Compound, Space group, Functional, RI at 589 nm (incl. excitons), lab value
AlN, R3m, HSE06+BSE, 2.174, AlN (P63mc): refractive index = 2.2
Lu₃YO₆, P3m1, HSE06+BSE, 2.142, -